Q: What does r2SCAN meta-GGA give for Fe12CuN4 in Im-3?
A: The magnetization M is 0.7 μB per atom.

Task: estimate the r2SCAN meta-GGA result for Cs2BaS2 in Ibam.
Answer: magnetization M 0.0 μB per atom

Q: What does r2SCAN+rVV10 give for Cr1 Mg2 O6 Ru1 in P-31c, No. 163?
A: The magnetization M is 0.0 μB per atom.

Q: What does r2SCAN meta-GGA give for Ni1 Sb1 Te5 Zr3 in P-1, No. 2?
A: The magnetization M is 0.0 μB per atom.

Q: What does r2SCAN meta-GGA give for GdCu2O4 in C2/c?
A: The magnetization M is 0.0 μB per atom.

Task: estimate the r2SCAN meta-GGA result for As3 Lu2 Ni14 in R32, No. 155.
Answer: magnetization M 0.1 μB per atom

Q: What does r2SCAN meta-GGA give for Br3 Cd1 Cs2 I1 in P2_1/m, No. 11?
A: The magnetization M is 0.0 μB per atom.

Task: estimate the DFT (PBE) result for O3 Sn1 Ti1 in Pnma, No. 62.
Answer: magnetization M 0.0 μB per atom

Task: estimate the r2SCAN meta-GGA result for Mg2AgAu4Pb in P63/mmc.
Answer: magnetization M 0.0 μB per atom

Task: estimate the DFT (PBE) result for ReB in Pmma.
Answer: magnetization M 0.0 μB per atom

Task: estimate the r2SCAN meta-GGA result for ThTe in Pm-3m.
Answer: magnetization M 0.0 μB per atom

Task: estimate the r2SCAN+D4 result for cinnabar-type HgSe.
Answer: magnetization M 0.0 μB per atom

Q: What does r2SCAN+rVV10 give for Cs2 I6 Li1 V1 in P-3m1, No. 164 (remark: the magnetic order is undecided)?
A: The magnetization M is 0.0 μB per atom.

Q: What does r2SCAN+U give for Ag2 Cr1 O4 Sc1 in R-3m, No. 166 (remark: the magnetic order is undecided)?
A: The magnetization M is 0.4 μB per atom.

Task: estimate the r2SCAN meta-GGA result for LaAgO3 in Pbcm.
Answer: magnetization M 0.0 μB per atom

Task: estimate the r2SCAN meta-GGA result for Al3 N5 Ti1 Zn1 in P6_3mc, No. 186.
Answer: magnetization M 0.0 μB per atom

Task: estimate the DFT (PBE) result for C15 YIr2 in Fd-3m.
Answer: magnetization M 0.0 μB per atom

Q: What does r2SCAN+rVV10 give for Mn3Cr2N5 in Cmc21?
A: The magnetization M is 0.0 μB per atom.

Task: estimate the r2SCAN+rVV10 result for H4 Lu1 Na1 O8 Si2 in P2_1, No. 4.
Answer: magnetization M 0.0 μB per atom

Task: estimate the r2SCAN+U result for Fe1 Li2 O3 in Fddd, No. 70.
Answer: magnetization M 0.0 μB per atom

Task: estimate the r2SCAN meta-GGA result for Mg1 N1 Ti3 in Pm-3m, No. 221.
Answer: magnetization M 0.0 μB per atom

Task: estimate the DFT (PBE) result for Ni2 Ta3 W5 in P4mm, No. 99.
Answer: magnetization M 0.0 μB per atom

Task: estimate the r2SCAN meta-GGA result for Al2 P1 Rb1 S6 in I422, No. 97.
Answer: magnetization M 0.0 μB per atom

Q: What does DFT (PBE) give for Ag1 I4 In1 in R3, No. 146?
A: The magnetization M is 0.0 μB per atom.

Task: estimate the r2SCAN+rVV10 result for Pb2BiSbO6 in R3.
Answer: magnetization M 0.0 μB per atom

Task: estimate the DFT (PBE) result for O3 Rb1 V1 in Pbcm, No. 57.
Answer: magnetization M 0.0 μB per atom

Q: What does r2SCAN meta-GGA give for cuprospinel (CuFe2O4) (remark: the magnetic order is undecided)?
A: The magnetization M is 0.1 μB per atom.
As measured, CuFe2O4 (Fd-3m) has a saturation moment per atom of 0.186 μB (inverse spinel).

Q: What does r2SCAN+rVV10 give for HfNI in R-3m?
A: The magnetization M is 0.0 μB per atom.

Task: estimate the PBE+U result for Ca2 Fe2 Na1 O5 in C2, No. 5.
Answer: magnetization M 0.0 μB per atom

Q: What does r2SCAN+rVV10 give for K4NiPdC4 in P-3m1?
A: The magnetization M is 0.0 μB per atom.

Q: What does PBE+U give for Bi1 Cr1 O3 in I-42d, No. 122?
A: The magnetization M is 0.5 μB per atom.
When Bi1 Cr1 O3 (C2/c) is measured, the saturation moment per atom is 0.01 μB (in a saturating field, approximate weak net moment of antiferromagnet, below 120 K).

Task: estimate the r2SCAN meta-GGA result for As4 Fe6 Ge2 Na5 in Cm, No. 8.
Answer: magnetization M 0.0 μB per atom